First-principles data

According to r2SCAN meta-GGA, Pd₅Au₅In₂ [C2/m] has a Fermi-level DOS projected onto Pd 4d orbitals (per eV per Pd atom) of 0.29, a Fermi-level DOS projected onto Au 5d orbitals (per eV per Au atom) of 0.096, a Fermi-level DOS projected onto In 5s orbitals (per eV per In atom) of 0.14 and a Fermi-level DOS projected onto In 5p orbitals (per eV per In atom) of 0.33. At the r2SCAN meta-GGA level, LaW₂Ge₂C [P4/mmm] shows a Fermi-level DOS projected onto La 5d orbitals (per eV per La atom) of 0.28, a Fermi-level DOS projected onto La 4f orbitals (per eV per La atom) of 0.11, a Fermi-level DOS projected onto W 5d orbitals (per eV per W atom) of 0.63, a Fermi-level DOS projected onto Ge 4s orbitals (per eV per Ge atom) of 0.015, a Fermi-level DOS projected onto Ge 4p orbitals (per eV per Ge atom) of 0.16 and a Fermi-level DOS projected onto C 2p orbitals (per eV per C atom) of 0.15. According to r2SCAN meta-GGA, Ti4TaMn5 [P4/mmm] has a Fermi-level DOS projected onto Ti 3d orbitals (per eV per Ti atom) of 0.57, a Fermi-level DOS projected onto Ta 5d orbitals (per eV per Ta atom) of 0.18 and a Fermi-level DOS projected onto Mn 3d orbitals (per eV per Mn atom) of 0.68. According to r2SCAN meta-GGA, Mg₃Pd₂Cu [Cmmm] has a Fermi-level DOS projected onto Pd 4d orbitals (per eV per Pd atom) of 0.17 and a Fermi-level DOS projected onto Cu 3d orbitals (per eV per Cu atom) of 0.061. According to r2SCAN meta-GGA, Y₂RhIrIn₄ [Amm2] has a Fermi-level DOS projected onto Y 4d orbitals (per eV per Y atom) of 0.70, a Fermi-level DOS projected onto Rh 4d orbitals (per eV per Rh atom) of 0.38, a Fermi-level DOS projected onto Ir 5d orbitals (per eV per Ir atom) of 0.40, a Fermi-level DOS projected onto In 5s orbitals (per eV per In atom) of 0.047 and a Fermi-level DOS projected onto In 5p orbitals (per eV per In atom) of 0.43. At the r2SCAN meta-GGA level, Sc2Fe9Ga8 [R-3m] shows a Fermi-level DOS projected onto Sc 3d orbitals (per eV per Sc atom) of 0.44, a Fermi-level DOS projected onto Fe 3d orbitals (per eV per Fe atom) of 0.52, a Fermi-level DOS projected onto Ga 4s orbitals (per eV per Ga atom) of 0.019 and a Fermi-level DOS projected onto Ga 4p orbitals (per eV per Ga atom) of 0.17. At the r2SCAN meta-GGA level, NbNiAu [C2/m] shows a Fermi-level DOS projected onto Nb 4d orbitals (per eV per Nb atom) of 0.87, a Fermi-level DOS projected onto Ni 3d orbitals (per eV per Ni atom) of 0.48 and a Fermi-level DOS projected onto Au 5d orbitals (per eV per Au atom) of 0.086. According to r2SCAN meta-GGA, ScNi4Au [F-43m] has a Fermi-level DOS projected onto Sc 3d orbitals (per eV per Sc atom) of 0.50, a Fermi-level DOS projected onto Ni 3d orbitals (per eV per Ni atom) of 0.97 and a Fermi-level DOS projected onto Au 5d orbitals (per eV per Au atom) of 0.096. At the r2SCAN meta-GGA level, Y₃Pt₂AgIn₃ [P6̄2m] shows a Fermi-level DOS projected onto Y 4d orbitals (per eV per Y atom) of 0.61, a Fermi-level DOS projected onto Pt 5d orbitals (per eV per Pt atom) of 0.15, a Fermi-level DOS projected onto Ag 4d orbitals (per eV per Ag atom) of 0.038, a Fermi-level DOS projected onto In 5s orbitals (per eV per In atom) of 0.027 and a Fermi-level DOS projected onto In 5p orbitals (per eV per In atom) of 0.40. At the r2SCAN meta-GGA level, Ba₃Bi₂ZnO₉ [P3̄m1] shows a Fermi-level DOS projected onto Ba 5d orbitals (per eV per Ba atom) of 0.003, a Fermi-level DOS projected onto Bi 6s orbitals (per eV per Bi atom) of 0.005, a Fermi-level DOS projected onto Bi 6p orbitals (per eV per Bi atom) of 0.003, a Fermi-level DOS projected onto Zn 3d orbitals (per eV per Zn atom) of 0.12 and a Fermi-level DOS projected onto O 2p orbitals (per eV per O atom) of 0.14. At the r2SCAN meta-GGA level, Nb₁₄VPt [P4/mmm] shows a Fermi-level DOS projected onto Nb 4d orbitals (per eV per Nb atom) of 0.76, a Fermi-level DOS projected onto V 3d orbitals (per eV per V atom) of 1.16 and a Fermi-level DOS projected onto Pt 5d orbitals (per eV per Pt atom) of 0.15. At the r2SCAN meta-GGA level, SmIr₂Si₂ [P4/nmm] shows a Fermi-level DOS projected onto Sm 5d orbitals (per eV per Sm atom) of 0.64, a Fermi-level DOS projected onto Ir 5d orbitals (per eV per Ir atom) of 0.38 and a Fermi-level DOS projected onto Si 3p orbitals (per eV per Si atom) of 0.32. At the r2SCAN meta-GGA level, LaPd₁₅Bi₄ [P4/mmm] shows a Fermi-level DOS projected onto La 5d orbitals (per eV per La atom) of 0.23, a Fermi-level DOS projected onto La 4f orbitals (per eV per La atom) of 0.031, a Fermi-level DOS projected onto Pd 4d orbitals (per eV per Pd atom) of 0.38, a Fermi-level DOS projected onto Bi 6s orbitals (per eV per Bi atom) of 0.044 and a Fermi-level DOS projected onto Bi 6p orbitals (per eV per Bi atom) of 0.79. At the r2SCAN meta-GGA level, Zr₃RhPtAuZn₃ [P6̄] shows a Fermi-level DOS projected onto Zr 4d orbitals (per eV per Zr atom) of 0.80, a Fermi-level DOS projected onto Rh 4d orbitals (per eV per Rh atom) of 0.21, a Fermi-level DOS projected onto Pt 5d orbitals (per eV per Pt atom) of 0.16, a Fermi-level DOS projected onto Au 5d orbitals (per eV per Au atom) of 0.060 and a Fermi-level DOS projected onto Zn 3d orbitals (per eV per Zn atom) of 0.007. According to r2SCAN meta-GGA, ZrTiFe2 [P4/mmm] has a Fermi-level DOS projected onto Zr 4d orbitals (per eV per Zr atom) of 0.39, a Fermi-level DOS projected onto Ti 3d orbitals (per eV per Ti atom) of 0.44 and a Fermi-level DOS projected onto Fe 3d orbitals (per eV per Fe atom) of 0.71. At the r²SCAN+rVV10 level, ordered La₂BiSe₀.₅S₀.₅ [Imma] shows a Fermi-level DOS projected onto La 5d orbitals (per eV per La atom) of 0.51, a Fermi-level DOS projected onto La 4f orbitals (per eV per La atom) of 0.10, a Fermi-level DOS projected onto Bi 6s orbitals (per eV per Bi atom) of 0.001, a Fermi-level DOS projected onto Bi 6p orbitals (per eV per Bi atom) of 0.11, a Fermi-level DOS projected onto Se 4p orbitals (per eV per Se atom) of 0.038 and a Fermi-level DOS projected onto S 3p orbitals (per eV per S atom) of 0.034. At the r2SCAN meta-GGA level, Ca6Mg3Ag [P21/m] shows a Fermi-level DOS projected onto Ca 3d orbitals (per eV per Ca atom) of 0.85 and a Fermi-level DOS projected onto Ag 4d orbitals (per eV per Ag atom) of 0.025. According to r2SCAN meta-GGA, MgPd₂In [Fm3̄m] has a Fermi-level DOS projected onto Pd 4d orbitals (per eV per Pd atom) of 0.23, a Fermi-level DOS projected onto In 5s orbitals (per eV per In atom) of 0.081 and a Fermi-level DOS projected onto In 5p orbitals (per eV per In atom) of 0.57. According to r2SCAN meta-GGA, ScHf₂N₂ [Immm] has a Fermi-level DOS projected onto Sc 3d orbitals (per eV per Sc atom) of 0.65, a Fermi-level DOS projected onto Hf 5d orbitals (per eV per Hf atom) of 0.68 and a Fermi-level DOS projected onto N 2p orbitals (per eV per N atom) of 0.085. According to r2SCAN meta-GGA, Zr₄SiSb₇ [Pm] has a Fermi-level DOS projected onto Zr 4d orbitals (per eV per Zr atom) of 0.35, a Fermi-level DOS projected onto Si 3p orbitals (per eV per Si atom) of 0.096, a Fermi-level DOS projected onto Sb 5s orbitals (per eV per Sb atom) of 0.023 and a Fermi-level DOS projected onto Sb 5p orbitals (per eV per Sb atom) of 0.16. At the r²SCAN+rVV10 level, La₄PTe₃ [Cmmm] shows a Fermi-level DOS projected onto La 5d orbitals (per eV per La atom) of 0.72, a Fermi-level DOS projected onto La 4f orbitals (per eV per La atom) of 0.13, a Fermi-level DOS projected onto P 3p orbitals (per eV per P atom) of 0.046, a Fermi-level DOS projected onto Te 5s orbitals (per eV per Te atom) of 0.003 and a Fermi-level DOS projected onto Te 5p orbitals (per eV per Te atom) of 0.066. According to r2SCAN meta-GGA, Sc₃ZrCo₄ [P4/mmm] has a Fermi-level DOS projected onto Sc 3d orbitals (per eV per Sc atom) of 0.28, a Fermi-level DOS projected onto Zr 4d orbitals (per eV per Zr atom) of 0.45 and a Fermi-level DOS projected onto Co 3d orbitals (per eV per Co atom) of 0.16. According to r2SCAN meta-GGA, TbNi₄Si [Cmmm] has a Fermi-level DOS projected onto Tb 5d orbitals (per eV per Tb atom) of 0.45, a Fermi-level DOS projected onto Ni 3d orbitals (per eV per Ni atom) of 0.54 and a Fermi-level DOS projected onto Si 3p orbitals (per eV per Si atom) of 0.36. According to r2SCAN meta-GGA, Ca₂Ag₃Ga [Cm] has a Fermi-level DOS projected onto Ca 3d orbitals (per eV per Ca atom) of 0.47, a Fermi-level DOS projected onto Ag 4d orbitals (per eV per Ag atom) of 0.050, a Fermi-level DOS projected onto Ga 4s orbitals (per eV per Ga atom) of 0.038 and a Fermi-level DOS projected onto Ga 4p orbitals (per eV per Ga atom) of 1.26.